cobalt solute at the Σ11[1-10](332) symmetrical tilt grain boundary in face-centered cubic copper, one solute per 1.20 nm² of boundary area
functional: RPBE
remark: only its sign in r2SCAN was checked against measurements
Δ(2γ_int) per solute atom in the Rice-Wang model, solute at its most stable site on either fracture surface (negative = embrittling): 0.02 eV

H solute atom at the [1-10]-axis Σ3 symmetric tilt CSL boundary on the (111) plane of bcc Mo, one solute per 0.69 nm² of boundary area
functional: PBEsol
remark: only its sign in r2SCAN was checked against measurements
Rice-Wang embrittlement energy per solute atom, signed negative for embrittlers and positive for cohesion enhancers, solute not redistributed after cleavage: -0.15 eV

W atom at the [1-100]-axis symmetric tilt grain boundary on the (11-23) plane of hcp Ru, one solute per 0.83 nm² of boundary area
functional: PBEsol
remark: only its sign in r2SCAN was checked against measurements
Rice-Wang embrittlement energy per solute atom, signed negative for embrittlers and positive for cohesion enhancers, solute not redistributed after cleavage: 0.56 eV